Calculated properties

Within GGA-PBEsol, Ga3NAs2 (I-4m2) (+1% biaxial strain in the (001) plane) is found to have a volume of 19 Å³ per atom.

Within HSE, Hf₂ZrNbN₄ (P3m1) is found to have a density of states within about 0.2 eV of the Fermi level of 0.294 states/eV per atom.

In5AlP2As4 (R3) was studied in DD-RSH-CAM, where its calculated band gap equals 1.2 eV.

LuMoO4Br (P-1) was studied in HSE06+BSE (remark: doubtful), where its binding energy of the lowest direct exciton equals 0.637 eV and its refractive index at 589 nm with excitons equals 2.105.

CaHgI2 (R-3m) was studied in RPA@r²SCAN, where its formation energy equals -1.5 eV per atom.

Within LDA, BaLaIr₂Ge₂ (P4mm) is found to have a density of states within about 0.2 eV of the Fermi level of 0.580 states/eV per atom.

Ca3Ga3Si2TaO14 (P321) was studied in DSH+SOC, where its calculated smallest direct gap equals 7.833 eV.

ZrTe2 (R-3m) (at 4.5 GPa) was studied in HSE06+D3(BJ), where its calculated band gap equals 0.0 eV.